Calculated properties

formula & system & functional & remark & result \\
\hline
Ru(dmbd)(CO)3 adsorbed on Ru(0001) precovered with 3.8 NH per nm² & 1.59 nm² cell, dmbd: 2,3-dimethylbutadiene & r2SCAN+rVV10//rev-vdW-DF2 & the same calculation in rev-vdW-DF2 missed its lab check on clean surfaces & ΔE$_{ads}$ (negative for stable adsorption) -3.72 eV \\
dangling bond on an N atom bonded to two Ga and one Al, near Si$_3$N$_4$/polar-Al$_{0.25}$Ga$_{0.75}$N interfaces & 0.8 Å into the Al0.25Ga0.75N from interface 2, the N face, (000-1), of Al0.25Ga0.75N against Si3N4, total charge 0, reaction: N• + H2 → N-H + H & LC-ωPBE & one path at one site in one model; the released atom ends up bonded, not free; more than one step, with one saddle converged; not checked against measurements & E$_{TS}$ − E(DB⁰) − E(H$_2$, gas) 0.61 eV \\